- stannite-type Cu2CoSiS4, ε_biax = +0.8% in the (001) plane: GGA-PBEsol (remark: doubtful) half-trace of the in-plane stress tensor (compression negative) 0.892 GPa
- AlB3N2As2 in Pmm2, at 2 GPa: rev-vdW-DF2 unit-cell parameter a 3.162 Å, cell length b 6.023 Å, c-axis length 5.484 Å, mass density 3.772 g/cm^3, mean distance to the closest neighbouring atom 1.628 Å, d<sub>min</sub>(B–first shell) 1.378 Å